HSE06-D3//r2SCAN+rVV10 run on ZnMe2 adsorbed on hydroxylated β-Ga2O3(010), with 5.8 terminal OH and 5.8 bridging OH per nm², coverage 0.73 per nm², reacted: split into ZnCH3 (on O) and CH3 (on Ga), 1 Zn-C bond opened (remark: not checked against measurements; other products may be lower) finished: reactive adsorption energy from the gas (negative if exothermic) = -1.33 eV
ωB97M-V//ωB97X-D3(BJ) run on gas-phase GaClBr fragmenting into GaBr and atomic chlorine (remark: not checked against measurements) finished: bond dissociation energy at 0 K = 2.04 eV
one-shot HSE06 on r2SCAN+rVV10 orbitals and geometries run on a free-standing (101) film of 6 cation layers cut from rutile (P42/mnm) TiO2, 2×1 cell, with 5 HF taken up on each face per 50 Å² cell (remark: not checked against measurements) finished: surface energy (mean of both faces, relative to the crystal and free HF at 0 K) = -1.04 J/m2, energy change from the bare film (per HF taken up, negative if favorable) = -1.336 eV
r2SCAN run on GaN (P63mc), ordered alloy formed by replacing 1 out of every 2 Ga atoms with Al, hexagonal wurtzite, P3m1-symmetric GaAlN2 cell with no net charge, containing pure Al (0001) atomic layers, stretched along [0001], free of lateral and shear stress finished: volume change (at 15% tensile strain) = 12.3 %, volume change (at 16.2% tensile strain) = 13.6 %, volume change (at 17.5% tensile strain) = 15.2 %
PBEsol at r2SCAN's lattice run on α-quartz SiO2 (P3221), Ga on Si's site next to N on O's site, charge 0, C1 symmetry finished: bond length N-Si (at the defect) = 1.760 Å
r2SCAN run on CsHg2 (Imma), structure optimized with r2SCAN, axes chosen so that c > b > a finished: ballistic conductance per area (across the (001) plane) = 0.229 ×10¹⁵ S/m², ballistic conductance per area (across the (100) plane) = 0.294 ×10¹⁵ S/m², ballistic conductance per area (across the (010) plane) = 0.244 ×10¹⁵ S/m², ballistic conductance per area (across the (110) plane) = 0.282 ×10¹⁵ S/m², ballistic conductance per area (across the (101) plane) = 0.265 ×10¹⁵ S/m², ballistic conductance per area (across the (011) plane) = 0.238 ×10¹⁵ S/m²
r2SCAN+rVV10 run on Ca-Ti co-doped wurtzite GaN with 8.33% Ca and 8.33% Ti on the cation sites, (0001) epitaxial film, -2% biaxial strain, alloy modeled by one Ga40Ca4Ti4N48 SQS finished: mean Bader charge of Ga = 1.66 e, mean Bader charge of Ca = 1.44 e, mean Bader charge of Ti = 2.04 e, mean Bader charge of N = -1.67 e
B2GP-PLYP-D3(BJ)//ωB97X-D3(BJ) run on ReO3 + H⁺ + 2e⁻ channel in the electron ionization of gas-phase ReO3H (remark: not checked against measurements) finished: thermochemical threshold energy at 0 K = 17.06 eV
r2SCAN+rVV10 on rescaled PBEsol geometries run on Ru (P63/mmc), (0001) face, reconstruction not included (remark: not checked against measurements) finished: surface energy = 3.18 J/m2
DD-PBE0 on HSE06 geometries run on hafnon (HfSiO4), v(Si) center, charge -3, spin 1/2, about Cs symmetry, nucleus: O with 1 Si at 1.62 Å and 2 Hf at 2.26 Å, 2.22 Å from the atom with the most spin (remark: this charge is never the stable one) finished: isotropic ¹⁷O hyperfine coupling a = -80.6 MHz, axial ¹⁷O hyperfine coupling b (A∥ = a + 2b) = -13.0 MHz, quadrupole coupling eQVzz/h of ¹⁷O = -3.86 MHz, net spin on the atom (in its Voronoi cell) = 0.078 electrons
rev-vdW-DF2 run on reaction MoHCp(CO)3* → MoHCp(CO)2* + CO* on Mo(110) (remark: this method missed its lab check; it probably has a faster way to split) finished: activation barrier from the adsorbed reactant = 0.03 eV, energy of the transition state relative to the gas-phase reactant = -5.45 eV
r2SCAN run on Si (Fd-3m), ordered alloy formed by replacing 1 out of every 16 Si atoms with Ga, F-43m Si15Ga cell, zero net charge, (111)[11-2] shear deformation with all other strains free to relax finished: distance between the Si-Ga neighbours that the load stretches most (at 17.5% shear strain) = 2.425 Å, distance between the Si-Ga neighbours that the load stretches most (at 21% shear strain) = 2.440 Å, distance between the Si-Ga neighbours that the load stretches most (at 24.5% shear strain) = 2.458 Å, distance between the Si-Ga neighbours that the load stretches most (at 28% shear strain) = 2.470 Å, distance between the Si-Ga neighbours that the load stretches most (at 31.5% shear strain) = 2.487 Å, distance between the Si-Ga neighbours that the load stretches most (at 35% shear strain) = 2.502 Å
r2SCAN+rVV10 run on single K atom on freestanding graphene with a double vacancy, at its final position after adsorption (remark: this method missed its lab check) finished: distance from the sheet's mid-plane = 2.34 Å
PBEsol run on Σ9 (114)[1-10] symmetric tilt grain boundary in rock-salt TiN (remark: not checked against measurements) finished: work of separation = 2.26 J/m²
r2SCAN+rVV10//rev-vdW-DF2 run on elementary step Ir(CH2CHCH2)3* + O* → Ir(CH2CHCH2)2* + CH2CH(CH2)O* on Ir(111) (remark: the same calculation in rev-vdW-DF2 missed its lab check; only an estimate, as no saddle converged) finished: activation barrier from the separately adsorbed reactants = 0.48 eV
optB88-vdW on rev-vdW-DF2 geometries run on bare Co(0001), ordered monolayer of the amine C18H39N (R-NH2 → RNH2*, R = octadecyl), 3.81 molecules per nm², 1 per cell (remark: this kind of calculation missed its lab check; such changes were mostly too negative; noisy by about 0.05 eV) finished: change in work function on coating = -2.57 eV
r2SCAN run on monoclinic HfO2 (P21/c), Si(Hf)–Si(Hf) pair, charge 0, C1 symmetry, atom: the defect's Si with the longer distance to its nearest O, with 5 O as neighbours finished: on-site force constant (stiffest axis, with all other atoms held) = 29.5 eV/Å², on-site force constant (middle axis, with all other atoms held) = 24.9 eV/Å², on-site force constant (softest axis, with all other atoms held) = 17.6 eV/Å²
transition-state theory on rev-vdW-DF2//r2SCAN+rVV10 (no better than guessing on published processes) run on bare Si(100), with buckled dimers (p(2×2)) versus amorphous Si2N2O with 1.7 NH2, 3.4 OH and 3.4 NH per nm², initial uptake of GeH4 with no inhibitor, at 10 Pa precursor (remark: this method missed its lab check on sticking probabilities; first steps on ideal surfaces, not a film's selectivity; one patch of a glass that a learned potential made; the slab has a lower form; this approach missed its lab check on selectivity; uptake on bare Si may be too low) finished: log10 of the uptake rate on bare Si over that on Si2N2O (400 °C) = 10.0, log10 of the uptake rate on bare Si over that on Si2N2O (500 °C) = 8.7, log10 of the uptake rate on bare Si over that on Si2N2O (600 °C) = 6.9
a collision-limit estimate on PBE0-D3(BJ) with Lindemann falloff run on gas-phase reaction Ir(EtCp)(cod) → Ir(cod) + EtCp, cod: 1,5-cyclooctadiene (remark: not checked against measurements) finished: log10 of an upper bound on the rate constant in s⁻¹ (300 °C, in 100 Pa of N2) = -21.0
scalar-relativistic MP2 run on isolated neutral Br–Rh atom pair, lowest-energy state found, with respect to the isolated atoms (remark: not checked against measurements) finished: interaction energy (1 Å apart) = 177.2 eV, interaction energy (1.1 Å apart) = 109.0 eV, interaction energy (1.2 Å apart) = 66.61 eV, interaction energy (1.3 Å apart) = 40.39 eV, interaction energy (1.4 Å apart) = 23.95 eV, interaction energy (1.5 Å apart) = 13.54 eV
r2SCAN+rVV10 run on perovskite SrTiO3, (110) film at +0.5% biaxial strain, space group P1, pseudocubic axes a ≤ b (remark: not checked against measurements; functionals disagree on how polar it is; the cell is polar, so this may be a frozen ferroelectric's response; its symmetry isn't settled; omits the quantum motion that keeps real SrTiO3 non-polar) finished: ionic polarization from formal charges = 11.9 μC/cm²
r2SCAN run on In-Ga-Zn oxide (amorphous, 1:1:4 metal atomic ratio), O atom (neighbours Zn at 1.93 Å (which has 4 O), Zn at 1.95 Å (4 O), Zn at 1.99 Å (4 O), Zn at 2.03 Å (3 O); 2.96 Å from the defect) at an O vacancy (charge 0; the missing O was bonded to 1 In, 1 Ga and 1 Zn; nearest metals In at 1.1 Å, Zn at 1.8 Å, Ga at 2.9 Å, Zn at 3.1 Å and Zn at 3.3 Å) (remark: such values missed their lab check; a learned potential made the glass) finished: quadrupole coupling C_Q of ¹⁷O = 1.43 MHz, field-gradient asymmetry η = 0.32
BEEF-vdW on rescaled rev-vdW-DF2 geometries run on Mo substituting for one Si atom at a depth of 3.2 Å in Si-terminated Mo3Si(110) (remark: the same calculation in rev-vdW-DF2 missed its lab check on pure metals) finished: substitution energy (Mo taken from solid Mo, Si returned to solid Si) = 2.14 eV
PBE0-D3(BJ)//ωB97X-D3(BJ) run on gas-phase ion-pair formation e⁻ + SiMe3I → SiMe3⁺ + I⁻ + e⁻ (remark: not checked against measurements) finished: thermochemical threshold energy at 0 K = 6.76 eV
r2SCAN+rVV10 run on a shorted capacitor of wurtzite AlN (0001) between Au(111) electrodes, 8 cation planes thick, fcc Au strained to fit the film, abrupt single-domain model, at the interface that the polarization points away from (remark: not checked against measurements; the electrode is strained by up to 6.6%) finished: distance from the film's outermost cations to the electrode's first plane = 2.65 Å, buckling of the electrode's first plane = 0.00 Å, Bader charge of the nearer half of the electrode = 1.75 e/nm², mean Bader charge of the film's outermost N = -2.03 e, greatest height of the film's N beyond its outermost cations = 0.50 Å
ωB97M-V//ωB97X-D3(BJ) run on the gas-phase dissociation AlFI2 → AlI2 + F (remark: not checked against measurements) finished: bond dissociation energy at 0 K = 6.46 eV
r2SCAN+rVV10 run on free-standing rs-AlN(110) (bulk space group Fm-3m, thickness of 16 cation layers), bare surfaces (remark: not checked against measurements) finished: spacing between cation layers 7 and 8 (counted from the surface, mean of both faces) = 1.423 Å, spacing between cation layers 8 and 9 (counted from the surface, mean of both faces) = 1.427 Å
ωB97M-V//ωB97X-D3(BJ) run on fragmentation of a free ZrF molecule into Zr⁺ + F⁻ by inelastic electron scattering (remark: not checked against measurements; a ground state's spin is unsure; an atom's spin-orbit lowering may be too small) finished: thermochemical threshold energy at 0 K = 9.58 eV
B2GP-PLYP-D3(BJ)//ωB97X-D3(BJ) run on gas-phase dissociative electron attachment e⁻ + Ni(CO)(PMe3) → Ni(CO)⁻ + PMe3 (remark: not checked against measurements) finished: thermochemical threshold energy at 0 K = 1.50 eV
HSE06 run on Nb_Se in free-standing monolayer 2H-WSe2 (remark: such values missed their lab check) finished: transition level above valence band (+1/0) = 0.78 eV, transition level below conduction band (+1/0) = 1.29 eV, transition level relative to the vacuum level (+1/0) = -4.69 eV
r2SCAN+rVV10 run on HF adsorbed on β-Si3N4(0001) with 6.0 F and 6.0 NH per nm², coverage 0.67 per nm², intact finished: deformation energy of the surface = 0.06 eV, deformation energy of the adsorbate = 0.01 eV, interaction energy of the deformed adsorbate and surface = -0.46 eV, nonlocal dispersion term of the adsorption energy = -0.09 eV, zero-point energy change on adsorption = 0.07 eV, highest harmonic wavenumber of the adsorbate = 3759 cm-1
HSE06 run on bixbyite In2O3, v(O) center, charge +1, spin 1/2, about C1 symmetry, nucleus: O with 4 In at 2.15 to 2.28 Å, 2.15 Å from the atom with the most spin (remark: probably depends on the cell's size) finished: isotropic ¹⁷O hyperfine coupling a = -72.6 MHz, axial ¹⁷O hyperfine coupling b (A∥ = a + 2b) = -5.58 MHz, net spin on the atom (in its Voronoi cell) = 0.049 electrons, net s spin on the atom (in its PAW sphere) = 0.008 electrons, net p spin on the atom (in its PAW sphere) = 0.024 electrons